r²SCAN run on Rh3Pb2S2 (R-3m) finished: a-axis length of the hexagonal cell = 5.753 Å, cell dimension c referred to hexagonal axes = 13.936 Å
r²SCAN run on Hf0.5Zr0.5O2 (polar orthorhombic Pca2₁) doped with Ca on 3.12% of the cation sublattice and charge-balanced by vacancies on 1.56% of O sites, (111) film at -3% biaxial strain, one quasi-random Zr16Hf15CaO63 cell (remark: not checked against measurements) finished: cell parameter a = 5.199 Å, lattice constant b = 5.012 Å, c-axis lattice constant = 5.057 Å